Within HSE06 ΔSCF on r²SCAN+rVV10 geometries, a surface Al atom (bonded to 3 N, and to Cl of the adsorbate; level with the adsorbate-free surface's top heavy atom; Al-N 1.88 to 1.94 Å, Al-adsorbate Cl 2.33 Å; one of 2 alike) beside the adsorbed product of the step TiCl4 → TiCl3* + Cl* on pristine AlN (10$\bar{1}$0) facet (surface coverage 1.08 nm⁻²) (remark: its lab check passed, but had no case like this; the product may have lower forms) is found to have a binding energy offset of the aluminum 2p3/2 photoemission peak from the substrate's own peak of 1.35 eV.